First-principles data

IF5 (space group Cmc2_1, orthorhombic) by GW (G₀W₀@r2SCAN) → calculated E_g^dir 9.104 eV
Ag3InAl2Se6 (space group I-4) by HSE06 → calculated E_g^dir 1.795 eV
Mg2AgAlSe4 (space group I-42m, tetragonal) by PBE0 → calculated E_g^dir 3.567 eV
TeSe3O (space group P1), +1.5% biaxial strain in the (001) plane by HSE06 → calculated E_g^dir 1.954 eV
K4CdCl6 (space group R-3c), +1.5% biaxial strain in the (0001) plane by revM06 → calculated E_g^dir 7.045 eV
Sn4Pb2STe5 (space group P3m1), -1.5% uniaxial strain along [11-20] by PBE0 → calculated E_g^dir 1.131 eV
PbC2O4 (space group C2/c, monoclinic) by sX-LDA → calculated E_g^dir 4.108 eV
In2Al3As4Sb (space group Imm2, orthorhombic) by HSE06 → calculated E_g^dir 1.256 eV
AlB6Sb7 (space group R3, rhombohedral) by HSE06 → calculated E_g^dir 2.317 eV
Rb2CdGeTe4 (space group I-42m), on the lattice of Cs2CdGeTe4 by evGW0@PBEsol → calculated E_g^dir 2.352 eV
Mg5PbSSe5 (space group R3, rhombohedral) by GW (G₀W₀@r2SCAN) → calculated E_g^dir 3.506 eV
NbSCl2 (space group C2) by PBE0 → calculated E_g^dir 2.551 eV